Calculated properties

Compound  Space group  System  Theory  Remark  Substitution energy [eV]
cubic Mg3NiO4  Pm-3m, #221  Bi_Ni defect, substitution level 1/8  optPBE-vdW  doubtful: it includes the strain energy of another functional's geometry  3.1
tetragonal CeZn2Al2  I4/mmm, #139  Ag_Zn defect, substitution level 1/10  PBEsol  -  0.3